Calculated properties

According to HSE06 on r2SCAN+rVV10 geometries, a single sheet of InS in the GaSe structure type on a polar single sheet of Ga2Se3 in the α-In2Se3 structure type ((1×1)/(1×1) cell, polar layer strained to fit, dipole directed at the GaSe-type InS on the fourfold-metal side) (remark: not checked against measurements) has a conduction band offset (GaSe-type InS's edge minus the polar layer's) of -0.656 eV and a conduction band edge of GaSe-type InS relative to the vacuum below the polar layer of -5.509 eV.
At the LAK on r2SCAN geometries level, a Zn atom (bonded to 3 O; 3.50 Å from the defect) at an O vacancy holding one H (charge -1; as H on metal; the missing O was bonded to 2 Ga and 1 Zn; nearest metals Ga at 1.4 Å, Zn at 1.9 Å, Ga at 2.3 Å, Ga at 3.0 Å and Zn at 3.4 Å) in InGaZnO4 in the amorphous state (remark: such values missed their lab check; a learned potential made the glass; it may ionize in a larger cell; metals trap two of the electrons, and in HSE06 such forms are almost never as stable as charge +1) shows a C_Q (e²qQ/h) of ⁶⁷Zn of 52.8 MHz.
According to r2SCAN meta-GGA, an O atom (bonded to 1 In and 2 Ga; 2.97 Å from the defect) at an O vacancy (charge +2; the missing O was bonded to 1 In and 3 Ga; nearest metals Ga at 1.8 Å, Ga at 2.3 Å, In at 2.8 Å, Ga at 3.2 Å and Ga at 3.5 Å) in non-crystalline In-Ga oxide of metal composition In:Ga = 1:2 (remark: not checked against measurements; a learned potential made the glass; without the cell's charged background, about 0.2 eV higher per unit of positive charge; with the core hole its sign may differ) has an initial-state contribution to the O 1s binding energy shift from the average over O atoms in the defect-free film of 0.61 eV and an initial-state O 1s core-level binding energy shift relative to the same atom in the defect-free structure of 0.04 eV.
At the r2SCAN meta-GGA level, HfN (Fm-3m) (in tension along [110], other stresses relaxed) (remark: past the first instability in r2SCAN) shows a strain energy at 20% tensile strain of 377.8 meV atom⁻¹, a strain energy at 22.5% tensile strain of 453.1 meV atom⁻¹, a strain energy at 25% tensile strain of 529.1 meV atom⁻¹, a strain energy at 27.5% tensile strain of 605.2 meV atom⁻¹, a strain energy at 30% tensile strain of 681.7 meV atom⁻¹ and a strain energy at 32.5% tensile strain of 758.4 meV atom⁻¹.
At the ωB97M-V//ωB97X-D3(BJ) level, the gas-phase RhH(PF3)4 + NH2 abstraction product complex before separation into Rh(PF3)4 and NH3 (spin doublet) (remark: not checked against measurements) shows an enthalpy change from the free reactants at 298 K of -170.9 kJ/mol.
At the r2SCAN on HSE06 geometries level, Ru_Zr in monoclinic zirconia (charge -1, spin 1/2, about C1 symmetry, nucleus: Zr with 7 O at 2.05 to 2.27 Å, 3.17 Å from the atom with the most spin) (remark: hardly checked against measurements for such a metal; the isotropic part lacks core polarization; in a test radical the isotropic part was over 25% off the all-electron value) shows an anisotropic component (A∥ − A_iso)/2 of the ⁹¹Zr hyperfine tensor of -0.75 MHz.
At the DFT (PBEsol) level, a 2-atom niobium cluster on the bare (001) face of β-Mo2N (lowest-energy flat-lying configuration) shows a minimum Nb-Nb interatomic distance in the cluster of 2.59 angstrom, a distance to the nearest surface N atom of 2.00 angstrom, a cluster charge by Bader (QTAIM) partitioning of 0.71 e, a net Hirshfeld spin moment of the cluster of 0.0 μ_B and an E_adh (vs. isolated cluster at its as-adsorbed geometry, positive if bound) of 9.57 eV.
According to binary-encounter-Bethe (BEB) theory on G0W0 levels//ωB97X-D3(BJ), gaseous SnF4(NMe3) (name: tetrafluoro(trimethylamine)tin) (remark: this method missed its lab check) has a maximum total electron-impact ionization cross section of 17.9 Å².
According to BEEF-vdW on rev-vdW-DF2 geometries, an ordered monolayer of the aminosilane C12H29NSi (O-H* + R-SiMe2(NMe2) → O-SiMe2R* + HNMe2, R = octyl) on α-quartz SiO2(10-10) with 7.6 vicinal silanols per nm² (molecular coverage 2.55 nm⁻², 2 per periodic cell) (remark: not checked against measurements) has a ΔE_rxn per molecule (vs uncoated surface + gas, negative if favourable) of -1.06 eV.
According to r2SCAN+rVV10, polar o-phase (Pca21) HfO2 containing uncompensated O vacancies at a site concentration of 3.12% (Hf32O62 cell, energetically most favorable orientation of this phase when held to the polar phase's (001) plane at +2% equibiaxial strain) has a crystal volume per cation-sublattice site of 33.77 Å3 and a σin-plane, mean (+ tensile, − compressive) of 7.1 GPa.
At the rev-vdW-DF2//r2SCAN+rVV10 level, a neutral S atom on Ge's site in Cl-covered Ge(110) (1.36 nm² cell) (remark: r2SCAN+rVV10 missed its lab check; includes a rearrangement of the surface; includes the strain of a crowded layer) shows a segregation energy from the 6th to the 2nd atomic layer, negative if favorable of -1.23 eV and a fourth-layer segregation energy, referenced to the sixth layer, negative if favourable of -0.19 eV.
According to optB86b-vdW on r2SCAN geometries, vacancy-assisted Re migration in molybdenum monocarbide (P-6m2, no. 187) (Mo-site substitutional–vacancy pair, vacancy also on the Mo site) (remark: not checked against measurements; a structure wasn't relaxed in its final electronic state) has an impurity–vacancy binding energy (positive if attractive) of 0.08 eV.